Computed values

| Crystal | System | Functional | Remark | Result |
|---|---|---|---|---|
| hydroxylated monoclinic HfO2(-111), with 2.3 terminal OH and 2.3 bridging OH per nm² | surface Hf atom (bonded to 6 O, and to Br of the adsorbate; 1.5 Å below the adsorbate-free surface's top heavy atom) beside the adsorbed product of the step O-HfBr3* + H2O → O-HfBr2(OH)* + HBr (earlier: HfBr4 binds at O-H and loses Br as HBr), coverage 0.76 per nm² | r2SCAN on r2SCAN+rVV10 geometries | the product may have lower forms | net Bader charge of the hafnium atom in the ground state 2.65 e; Bader charge of Hf with the core hole (hole charge included) 2.75 e |
| α-cristobalite SiO2(101) with 4.9 single silanols per nm² | Hf atom (in C8H13HfO; bonded to O and 6 C, and to O of the surface) of the adsorbed product of the step O-H* + Hf(MeCp)2Me(OMe) → O-Hf(MeCp)Me(OMe)* + MeCpH, coverage 0.61 per nm² | r2SCAN on r2SCAN+rVV10 geometries | the product may have lower forms | net Bader charge of the hafnium atom in the ground state 2.35 e; Bader charge of Hf with the core hole (hole charge included) 2.35 e; increase in the adsorbate's Bader electron population with the core hole (an overestimate of the charge transfer) 0.20 |